First-principles data

Formula & Space group & Case & Functional & Remark & a$_{iso}$(²⁷Al) [MHz] & Axial part b of the aluminum-27 hyperfine interaction (A∥ = A$_{iso}$ + 2b) [MHz] \\
\hline
wurtzite AlN & P63mc & interstitial N, charge +2, spin 1/2, about C1 symmetry, nucleus: Al with 4 N at 1.83 to 1.95 Å, 2.75 Å from the atom with the most spin & r²SCAN on HSE06 geometries & the isotropic part lacks core polarization & 55.5 & 8.44 \\
alpha-Al$_{2}$O$_{3}$ & - & $\mathrm{Va_{O}}$–$\mathrm{C_{Al}}$, charge 0, spin 1/2, about C1 symmetry, nucleus: Al with 5 O at 1.85 to 2.00 Å and 1 C at 2.23 Å, 2.23 Å from the atom with the most spin & HSE06 & this charge is never the stable one; the isotropic part lacks core polarization & 75.8 & 7.35 \\